DFT results

We ran HSE06 at r²SCAN's lattice on a defect pair of a substitutional Ga impurity at the Si site and H at an interstitial site in quartz (SiO2) (space group #154) (defect charge 0, C1 point symmetry) and found that its hydrogen–oxygen bond distance in the defect center is 0.975 Å and its H...O separation between the hydrogen of the defect and the closest acceptor it points towards is 2.159 Å.
When H at an interstitial site in alpha-Al2O3 (defect charge +1, C1 point symmetry) is calculated with HSE06 at r²SCAN's lattice, the hydrogen–oxygen bond distance in the defect center is 0.993 Å and the H...O separation between the hydrogen of the defect and the closest acceptor it points towards is 1.718 Å.